First-principles data

Calculations on a Rh dopant on an As site in monoclinic As2Se3 (site 4e (3 × Se, mean bond length 2.42 Å)) with r2SCAN+rVV10 with HSE06 band edges (remark: a further charge may be stable) yield a highest stable charge of 1 e.